Computed values

Crystal & System & Functional & Remark & Result \\
\hline
In–Au pair (neutral atoms, isolated) & lowest state found, impact parameter b = 0, vs. E$_{cm}$ & scalar-relativistic ωB97M-V & not checked against measurements & closest-approach distance at 1000 eV 0.759 angstrom; closest-approach distance at 3000 eV 0.558 angstrom \\
N–Tl pair (neutral atoms, isolated) & lowest state found, impact parameter b = 0, vs. E$_{cm}$ & scalar-relativistic LDA & not checked against measurements; lacks spin-orbit coupling, which matters here & closest-approach distance at 1 eV 1.558 angstrom; closest-approach distance at 3 eV 1.477 angstrom; closest-approach distance at 10 eV 1.327 angstrom; closest-approach distance at 30 eV 1.140 angstrom; closest-approach distance at 100 eV 0.904 angstrom \\
an isolated pair of neutral Na and Nb atoms & lowest electronic state found, head-on collision, by centre-of-mass energy & scalar-relativistic Hartree-Fock & not checked against measurements & closest-approach distance at 1000 eV 0.4875 angstrom; closest-approach distance at 3000 eV 0.318 angstrom \\
an isolated pair of neutral Nb and W atoms & lowest electronic state found, head-on collision, by centre-of-mass energy & scalar-relativistic CCSD(T) & not checked against measurements; lacks spin-orbit coupling, which matters here & closest-approach distance at 1 eV 1.640 angstrom; closest-approach distance at 3 eV 1.598 angstrom; closest-approach distance at 10 eV 1.502 angstrom; closest-approach distance at 30 eV 1.356 angstrom; closest-approach distance at 100 eV 1.146 angstrom \\
Zr–Os pair (neutral atoms, isolated) & lowest state found, impact parameter b = 0, vs. E$_{cm}$ & scalar-relativistic CCSD(T) & not checked against measurements; lacks spin-orbit coupling, which matters here; less sure, as one determinant describes the pair poorly & closest-approach distance at 10 eV 1.512 angstrom; closest-approach distance at 30 eV 1.367 angstrom \\
Ga–Pd pair (neutral atoms, isolated) & lowest state found, impact parameter b = 0, vs. E$_{cm}$ & scalar-relativistic r²SCAN & not checked against measurements & closest-approach distance at 1000 eV 0.621 angstrom; closest-approach distance at 3000 eV 0.4498 angstrom \\
an isolated pair of neutral O and Re atoms & lowest electronic state found, head-on collision, by centre-of-mass energy & scalar-relativistic ωB97M-V & not checked against measurements & closest-approach distance at 300 eV 0.678 angstrom; closest-approach distance at 1000 eV 0.4801 angstrom; closest-approach distance at 3000 eV 0.3264 angstrom \\
S–Te pair (neutral atoms, isolated) & lowest state found, impact parameter b = 0, vs. E$_{cm}$ & scalar-relativistic Hartree-Fock & not checked against measurements; the basis may hold a barely bound electron too tightly & closest-approach distance at 3000 eV 0.3904 angstrom \\
an isolated pair of neutral Y and Ba atoms & lowest electronic state found, head-on collision, by centre-of-mass energy & scalar-relativistic r²SCAN & not checked against measurements & closest-approach distance at 1 eV 2.349 angstrom; closest-approach distance at 3 eV 2.161 angstrom; closest-approach distance at 10 eV 1.888 angstrom; closest-approach distance at 30 eV 1.604 angstrom; closest-approach distance at 100 eV 1.273 angstrom; closest-approach distance at 300 eV 0.976 angstrom \\
Li–Zr pair (neutral atoms, isolated) & lowest state found, impact parameter b = 0, vs. E$_{cm}$ & scalar-relativistic r²SCAN & not checked against measurements & closest-approach distance at 1000 eV 0.3106 angstrom; closest-approach distance at 3000 eV 0.1783 angstrom \\
Kr–W pair (neutral atoms, isolated) & lowest state found, impact parameter b = 0, vs. E$_{cm}$ & scalar-relativistic PBE0 & not checked against measurements & closest-approach distance at 300 eV 0.932 angstrom; closest-approach distance at 1000 eV 0.686 angstrom; closest-approach distance at 3000 eV 0.507 angstrom \\
Ne–I pair (neutral atoms, isolated) & lowest state found, impact parameter b = 0, vs. E$_{cm}$ & scalar-relativistic ωB97M-V & not checked against measurements & closest-approach distance at 1000 eV 0.505 angstrom; closest-approach distance at 3000 eV 0.3356 angstrom \\
Pd–Hf pair (neutral atoms, isolated) & lowest state found, impact parameter b = 0, vs. E$_{cm}$ & scalar-relativistic r²SCAN & not checked against measurements & closest-approach distance at 300 eV 0.942 angstrom; closest-approach distance at 1000 eV 0.717 angstrom; closest-approach distance at 3000 eV 0.529 angstrom \\
Ag–Cs pair (neutral atoms, isolated) & lowest state found, impact parameter b = 0, vs. E$_{cm}$ & scalar-relativistic PBE0 & not checked against measurements & closest-approach distance at 1000 eV 0.730 angstrom; closest-approach distance at 3000 eV 0.527 angstrom \\
Ti–Hg pair (neutral atoms, isolated) & lowest state found, impact parameter b = 0, vs. E$_{cm}$ & scalar-relativistic ωB97M-V & not checked against measurements & closest-approach distance at 1 eV 2.352 angstrom; closest-approach distance at 3 eV 2.062 angstrom; closest-approach distance at 10 eV 1.738 angstrom; closest-approach distance at 30 eV 1.435 angstrom; closest-approach distance at 100 eV 1.126 angstrom; closest-approach distance at 300 eV 0.877 angstrom \\
K–Br pair (neutral atoms, isolated) & lowest state found, impact parameter b = 0, vs. E$_{cm}$ & scalar-relativistic LDA & not checked against measurements & closest-approach distance at 1000 eV 0.535 angstrom; closest-approach distance at 3000 eV 0.364 angstrom \\
an isolated pair of neutral Co and Rh atoms & lowest electronic state found, head-on collision, by centre-of-mass energy & scalar-relativistic ωB97M-V & not checked against measurements & closest-approach distance at 1 eV 1.720 angstrom; closest-approach distance at 3 eV 1.634 angstrom; closest-approach distance at 10 eV 1.456 angstrom; closest-approach distance at 30 eV 1.256 angstrom; closest-approach distance at 100 eV 1.019 angstrom; closest-approach distance at 300 eV 0.807 angstrom \\
Be–Ga pair (neutral atoms, isolated) & lowest state found, impact parameter b = 0, vs. E$_{cm}$ & scalar-relativistic ωB97M-V & not checked against measurements & closest-approach distance at 1000 eV 0.3025 angstrom; closest-approach distance at 3000 eV 0.1835 angstrom \\
Ni–Os pair (neutral atoms, isolated) & lowest state found, impact parameter b = 0, vs. E$_{cm}$ & scalar-relativistic r²SCAN & not checked against measurements & closest-approach distance at 300 eV 0.857 angstrom; closest-approach distance at 1000 eV 0.649 angstrom; closest-approach distance at 3000 eV 0.4754 angstrom \\
an isolated pair of neutral Si and Mo atoms & lowest electronic state found, head-on collision, by centre-of-mass energy & scalar-relativistic MP2 & not checked against measurements & closest-approach distance at 1 eV 1.752 angstrom; closest-approach distance at 3 eV 1.656 angstrom; closest-approach distance at 10 eV 1.482 angstrom; closest-approach distance at 100 eV 1.009 angstrom; closest-approach distance at 300 eV 0.759 angstrom; closest-approach distance at 1000 eV 0.520 angstrom \\
Rh–Re pair (neutral atoms, isolated) & lowest state found, impact parameter b = 0, vs. E$_{cm}$ & scalar-relativistic Hartree-Fock & not checked against measurements & closest-approach distance at 300 eV 0.953 angstrom; closest-approach distance at 1000 eV 0.726 angstrom; closest-approach distance at 3000 eV 0.534 angstrom \\
Cs–Hg pair (neutral atoms, isolated) & lowest state found, impact parameter b = 0, vs. E$_{cm}$ & scalar-relativistic PBE0 & not checked against measurements & closest-approach distance at 1 eV 2.808 angstrom; closest-approach distance at 3 eV 2.386 angstrom; closest-approach distance at 10 eV 1.969 angstrom; closest-approach distance at 30 eV 1.635 angstrom; closest-approach distance at 100 eV 1.310 angstrom; closest-approach distance at 300 eV 1.048 angstrom \\
Tc–Cd pair (neutral atoms, isolated) & lowest state found, impact parameter b = 0, vs. E$_{cm}$ & scalar-relativistic MP2 & not checked against measurements & closest-approach distance at 1 eV 2.254 angstrom; closest-approach distance at 3 eV 2.049 angstrom; closest-approach distance at 10 eV 1.775 angstrom; closest-approach distance at 30 eV 1.494 angstrom; closest-approach distance at 100 eV 1.184 angstrom; closest-approach distance at 300 eV 0.931 angstrom \\
an isolated pair of neutral Al and Cu atoms & lowest electronic state found, head-on collision, by centre-of-mass energy & scalar-relativistic CCSD(T) & not checked against measurements & closest-approach distance at 1000 eV 0.4518 angstrom; closest-approach distance at 3000 eV 0.2995 angstrom \\
Mo–Hf pair (neutral atoms, isolated) & lowest state found, impact parameter b = 0, vs. E$_{cm}$ & scalar-relativistic CCSD(T) & not checked against measurements; lacks spin-orbit coupling, which matters here & closest-approach distance at 10 eV 1.546 angstrom; closest-approach distance at 30 eV 1.371 angstrom \\
Os–Au pair (neutral atoms, isolated) & lowest state found, impact parameter b = 0, vs. E$_{cm}$ & scalar-relativistic Hartree-Fock & not checked against measurements; lacks spin-orbit coupling, which matters here & closest-approach distance at 1 eV 2.172 angstrom; closest-approach distance at 3 eV 2.028 angstrom; closest-approach distance at 10 eV 1.802 angstrom; closest-approach distance at 30 eV 1.550 angstrom; closest-approach distance at 100 eV 1.258 angstrom \\
Cl–As pair (neutral atoms, isolated) & lowest state found, impact parameter b = 0, vs. E$_{cm}$ & scalar-relativistic MP2 & not checked against measurements & closest-approach distance at 1 eV 1.670 angstrom; closest-approach distance at 3 eV 1.602 angstrom; closest-approach distance at 10 eV 1.456 angstrom; closest-approach distance at 30 eV 1.260 angstrom; closest-approach distance at 100 eV 0.991 angstrom; closest-approach distance at 300 eV 0.734 angstrom \\
F–Y pair (neutral atoms, isolated) & lowest state found, impact parameter b = 0, vs. E$_{cm}$ & scalar-relativistic CCSD(T) & not checked against measurements & closest-approach distance at 1 eV 1.401 angstrom; closest-approach distance at 3 eV 1.359 angstrom; closest-approach distance at 10 eV 1.254 angstrom; closest-approach distance at 30 eV 1.085 angstrom; closest-approach distance at 100 eV 0.861 angstrom; closest-approach distance at 300 eV 0.662 angstrom \\
He–Hg pair (neutral atoms, isolated) & lowest state found, impact parameter b = 0, vs. E$_{cm}$ & scalar-relativistic LDA & not checked against measurements & closest-approach distance at 1 eV 1.887 angstrom; closest-approach distance at 3 eV 1.563 angstrom; closest-approach distance at 10 eV 1.225 angstrom; closest-approach distance at 30 eV 0.953 angstrom; closest-approach distance at 100 eV 0.687 angstrom; closest-approach distance at 300 eV 0.4859 angstrom \\
Sr–Ru pair (neutral atoms, isolated) & lowest state found, impact parameter b = 0, vs. E$_{cm}$ & scalar-relativistic ωB97M-V & not checked against measurements & closest-approach distance at 1000 eV 0.660 angstrom; closest-approach distance at 3000 eV 0.4697 angstrom \\
Se–La pair (neutral atoms, isolated) & lowest state found, impact parameter b = 0, vs. E$_{cm}$ & scalar-relativistic Hartree-Fock & not checked against measurements & closest-approach distance at 1 eV 2.027 angstrom; closest-approach distance at 3 eV 1.948 angstrom; closest-approach distance at 10 eV 1.776 angstrom; closest-approach distance at 30 eV 1.540 angstrom; closest-approach distance at 100 eV 1.226 angstrom; closest-approach distance at 300 eV 0.940 angstrom \\
Re–Bi pair (neutral atoms, isolated) & lowest state found, impact parameter b = 0, vs. E$_{cm}$ & scalar-relativistic PBE0 & not checked against measurements & closest-approach distance at 300 eV 1.045 angstrom; closest-approach distance at 1000 eV 0.792 angstrom; closest-approach distance at 3000 eV 0.596 angstrom \\